Computed values

compound, symmetry, case, observed, functional, remark, result
MgBi2O6(100) surface, "P4_2/mnm, tetragonal", 7.3 Å film, -, r2SCAN0, -, CBM depth below vacuum 6.6 eV
Ta2O5(110) surface, "Cmmm, orthorhombic", 3.7 Å film, -, PBEsol, -, ionization energy 6.8 eV
Cd2HgZn2S5, "R3m, rhombohedral", "substitutional Bi impurity at the S site (Bi_S) (next to 4 Zn), 6.67% Bi", -, r2SCAN0, -, calculated largest eigenvalue gap in the neighborhood of the Fermi level 1.555 eV; calculated highest occupied to lowest unoccupied eigenvalue gap 1.555 eV; net spin magnetic moment per cell 1 μB; maximum spin magnetic moment on a single atom 0.318 μB
Sc3In, -, "(111) film, about 8 Å thick, with Cd for the outermost In", -, PBE, -, DOS near E_F (about ±0.2 eV) 1.650 states/eV per atom
SrMg2N2, "P-3m1, trigonal", "neutral N vacancy (V_N), 30-atom cell, from the pure elements", -, PBE, -, formation energy 3.5 eV
LiNbO3-type LiTaO3(11-20) surface, -, 10.3 Å film, bulk LiTaO3 (R3c): band gap = 4.7 eV, PBE, -, calculated bandgap energy 3.5 eV
MoSeTe, "P-3m1, trigonal", "neutral antisite Te on the Se sublattice (Te_Se), under +1.2% of biaxial strain in the (0001) plane (on the ordered crystal's own axes), 24-atom cell", -, vdW-DF-C09, -, calculated largest eigenvalue gap in the neighborhood of the Fermi level 0.406 eV; calculated highest occupied to lowest unoccupied eigenvalue gap 0.406 eV
Zn4TeSe3, "P-43m, cubic", -, -, TPSS, -, calculated bandgap energy 1.2 eV
BaSrSi4, C2221, -, -, PBEsol, -, cell volume per atom 24 A^3/atom
Cu2Sb(001) surface, "P4/nmm, tetragonal", 6.1 Å film, -, r2SCAN+SOC, doubtful: it includes the strain energy of another functional's geometry, surface energy σ 0.5 J/m²
Ge2SSe, -, isolated sheet, -, HSE06@PBE, -, CBM depth below vacuum 3.0 eV
Ti3NbN4, P4/mmm, "neutral N vacancy (next to 1 Nb and 5 Ti), 32-atom cell, from the pure elements", -, r2SCAN, doubtful: it includes the strain energy of another functional's geometry, formation energy 2.9 eV